Calculations on CsCl-type CsBr with DFT-PBE yield a static dielectric constant of 9. Experiment gives it a static permittivity of 6.66 (290 K).
Calculations on KHF2 in I4/mcm with DFT (LDA) yield a static dielectric constant of 5.
With DFT (r2SCAN), we obtain for LiF in Fm-3m a static dielectric constant of 9. Measurements on LiF (Fm-3m) find a static permittivity of 9.036 (single crystal, 293 K, at about 10 MHz, constant stress).
Calculations on AgCl in F-43m with r2SCAN+D3(BJ) yield a static dielectric constant of 6. In the lab, AgCl (cerargyrite, Fm-3m) shows a static permittivity of 12.3.
Calculations on MgO in F-43m, cubic with DFT-PBE yield a static dielectric constant of 6. When MgO (NaCl type, Fm-3m) is measured, the static permittivity is 10 (at 1 MHz).
With DFT-PBEsol, we obtain for ordered Sr0.75Ca0.25Se in Pm-3m, cubic a static dielectric constant of 13.
Calculations on AlIn2P2As in P3m1, trigonal with DFT-PBEsol (remark: doubtful) yield a static dielectric constant of 14.
Calculations on Ga2InSc3N6 in R3, rhombohedral with r2SCAN+D3(BJ) yield a static dielectric constant of 12.